Computed values

2H-TaS2 (P63/mmc), +1% biaxial strain in the (0001) plane, other dimensions held by mBEEF -> density of states within about 0.2 eV of the Fermi energy 0.808 states/eV per atom